Task: estimate the LDA result for a (010)-oriented surface of orthorhombic In₅PAs₃Sb (Imm2) (thickness t = 8.7 Å) (remark: doubtful: it includes the strain energy of another functional's geometry).
Answer: γ_surf 0.61 J m⁻²

Q: What does PBEsol give for a (100)-oriented surface of monoclinic NiPd₂VGe₂ (P2₁/m) (thickness t = 18.6 Å)?
A: The γ_surf is 1.12 J m⁻².

Q: What does HSE06 give for the (010) surface of HfZrCoSi2 (C2/m) (5.8 Å film) (remark: doubtful: it includes the strain energy of another functional's geometry)?
A: The γ_surf is 2.66 J m⁻².

Task: estimate the PBEsol result for a (010)-oriented surface of monoclinic RhLaSi₂ (P2₁/m) (thickness t = 8.2 Å).
Answer: γ_surf 1.40 J m⁻²

Task: estimate the HSE06 result for a (11-20)-oriented surface of hexagonal ZnMg₅ (P-6m2) (thickness t = 7.8 Å) (remark: doubtful: it includes the strain energy of another functional's geometry).
Answer: γ_surf 0.70 J m⁻²

Q: What does r2SCAN+rVV10 give for a (110)-oriented surface of tetragonal Nb₅S₂ (I4/mmm) (thickness t = 11.8 Å)?
A: The γ_surf is 1.85 J m⁻².

Task: estimate the HSE06 result for a (010)-oriented surface of monoclinic Fe₃Si₄ (C2/m) (thickness t = 7.2 Å) (remark: doubtful: it includes the strain energy of another functional's geometry).
Answer: γ_surf 1.63 J m⁻²

Q: What does r2SCAN+D3(BJ) give for a (100)-oriented surface of tetragonal AlGaCu (P4/nmm) (thickness t = 16.3 Å)?
A: The γ_surf is 1.53 J m⁻².